First-principles data

amorphous InGaZnO₄ with a low mass density of 4.75 g cm⁻³, H atom (of a hydroxyl; nearest O at 0.964 and 3.01 Å; its O has Ga at 1.88 Å (which has 3 O), In at 2.21 Å (6 O)) at an O vacancy holding two H (charge +2; as one H on metal and a hydroxyl; the missing O was bonded to 1 In, 1 Ga and 1 Zn; nearest metals Ga at 1.8 Å, In at 2.1 Å, Zn at 2.6 Å, Ga at 3.1 Å and Zn at 3.8 Å) by r²SCAN (remark: such values missed their lab check, which had only other elements; a learned potential made the glass) -> ²H quadrupole coupling constant C_Q 0.306 MHz, electric field gradient asymmetry parameter 0.08